Formula	Space group	System	lab value	Method	Result
tetragonal Al2BeS4	#82	-	-	r2SCAN, of the electrons alone	optical index n 2.169; Δn 0.006
NaSiO	P-3m1	-	-	rev-vdW-DF2	mass per unit volume 2.38 g/cc; E_hull (compound itself excluded from the hull) 182 meV per atom
cubic KAsF6	#216	-	-	HSE06, on the structure from r2SCAN+rVV10	high-frequency dielectric constant (HSE06) 1.77
orthorhombic GeTeSe	#24	-	-	r2SCAN+rVV10	atomic volume 30.8 Å³/atom
PbSb2Te4	R-3m	-	-	r2SCAN+rVV10	mass per unit volume 6.87 g/cc; E_hull (compound itself excluded from the hull) 7 meV per atom; cohesive energy E_c 2.90 eV/atom
orthorhombic Ba6Na23B30	#47	-	-	r²SCAN	heat of formation -0.27 eV/atom
hexagonal NaHSe	#186	-	-	HSE	calculated minimum vertical gap between the valence and conduction bands 3.49 eV
trigonal Mn2SrN2	#164	-	-	r²SCAN	magnetization M 0.00 μ_B/atom
rhombohedral Tl2Pd3S2	#166	-	-	r2SCAN+rVV10	mass per unit volume 9.54 g/cc; E_hull (compound itself excluded from the hull) -29 meV per atom; cohesive energy E_c 3.88 eV/atom; D(E_F) 0.46 per eV per atom
monoclinic NbOCl2	#5	-	-	vdW-DF-cx	atomic volume 20.5 Å³/atom
Ba2ZnS3	Pnma	temperature: 300	-	Boltzmann equation in PET-MAD, on a structure that the potential relaxed and DFT didn't	mean lattice thermal conductivity κ_L at room temperature (BTE, machine learning potential) 1.68 W/(m K); largest principal value of the lattice thermal conductivity tensor at room temperature (machine learning interatomic potential, phonon BTE) 2.15 W/(m K); lowest directional lattice thermal conductivity at room temperature from the Boltzmann transport equation with a machine-learning interatomic potential 1.37 W/(m K); κ_ph anisotropy ratio (max/min, 300 K, MLFF + BTE) 1.57; average lattice thermal conductivity without isotope scattering at room temperature from the Boltzmann transport equation with a machine-learned interatomic potential 1.69 W/(m K); average fractional linewidth Γ/ω at room temperature from the phonon BTE with an ML potential 2.6 %
hexagonal Li2BC	#194	-	-	r2SCAN+rVV10, for the best-conducting or the mean polarisation	threshold energy for interband transitions to give ε″ = 1 (most conductive or averaged polarisation) 2.94 eV; energy of the lowest-lying plasmon mode for the most conducting or the mean polarization 2.58 eV
cubic AlIr2Li	#225	-	-	r²SCAN	mass per unit volume 13.68 g/cc; E_hull (compound itself excluded from the hull) 111 meV per atom; cohesive energy E_c 5.44 eV/atom; D(E_F) 0.68 per eV per atom
rhombohedral TlSbO3	#148	-	-	derived from G₀W₀@r2SCAN (with r2SCAN's spin-orbit coupling added)	calculated distance of the quasiparticle gap (G₀W₀ with SOC) from 2.3 eV 2.14 eV
tetragonal Ba2RbI4Cl	#140	-	-	r2SCAN+rVV10	mass per unit volume 4.64 g/cc; cohesive energy E_c 3.68 eV/atom
SeBr2	Pbcn	-	-	r2SCAN+rVV10	magnetization M 0.00 μ_B/atom
triclinic Si4O13P2	#2	-	-	r²SCAN	static dielectric constant κ 5.0
orthorhombic BeNiCo2B2	#63	-	-	r²SCAN	calculated VBM–CBM gap 0.00 eV
tetragonal Hg2Ba4P	#123	-	-	r²SCAN	atomic volume 37.1 Å³/atom
trigonal MnLi2F6	#150	-	-	harmonic phonons (r2SCAN+U, with PBEsol+U's Born charges)	lowest q = 0 optical phonon wavenumber at the r2SCAN+U level (negative for an unstable mode) 87 cm⁻¹; r2SCAN+U maximum zone-center phonon frequency without the nonanalytic correction 683 cm⁻¹; wavenumber of the softest cell-doubling mode from r²SCAN+U (negative when imaginary) 59 cm⁻¹; frequency of the most unstable phonon mode from r²SCAN+U (negative, or 0 if all modes are stable) 0 cm⁻¹; maximum phonon frequency (r2SCAN+U) 711 cm⁻¹; centroid of the r2SCAN+U phonon DOS 333 cm⁻¹
rhombohedral ZrCaO3	#161	-	ZrCaO3 (perovskite type, Pnma): density = 4.621 g/cm³ (X-ray cell volume)	r²SCAN	mass per unit volume 4.50 g/cc; cohesive energy E_c 6.84 eV/atom
cubic InLi	#221	-	-	linear response in PBEsol	electron-phonon mass enhancement parameter λ 0.65
hexagonal Hg3Th	#194	-	-	r²SCAN	magnetization M 0.00 μ_B/atom
tetragonal AcTlTe2	#123	-	-	r2SCAN+rVV10	mass per unit volume 8.26 g/cc; cohesive energy E_c 4.01 eV/atom; D(E_F) 0.028 per eV per atom
HfGeSi	Cmcm	compare: mixture	-	GGA-PBE	DFT-PBE atomic volume 17.28 Å³/atom; PBE formation energy -0.514 eV/atom
orthorhombic ZrCs2O3	#63	-	-	r²SCAN	r2SCAN-calculated ε_inf 3.38
CeTh2O4Se2	I4mm	-	-	HSE	calculated minimum vertical gap between the valence and conduction bands 0.87 eV
cubic AuNa3O	#221	-	-	r²SCAN	magnetization M 0.00 μ_B/atom
rhombohedral ordered CuSe0.25S0.75	#166	-	-	r2SCAN+rVV10	mass per unit volume 5.00 g/cc; E_hull (compound itself excluded from the hull) 50 meV per atom; cohesive energy E_c 3.78 eV/atom; D(E_F) 0.37 per eV per atom
monoclinic RbAuSe2O8	#12	-	-	HSE	calculated minimum vertical gap between the valence and conduction bands 3.21 eV
antiperovskite PbCa3O	-	-	-	HSE	calculated minimum vertical gap between the valence and conduction bands 0.42 eV; mass per unit volume 5.00 g/cc; E_hull (compound itself excluded from the hull) -36 meV per atom
hexagonal AuScSi	#187	-	-	r²SCAN	highest Γ-point phonon frequency without LO–TO splitting 323 cm⁻¹; min. optical phonon freq. 86 cm⁻¹; RMS phonon frequency 209 cm⁻¹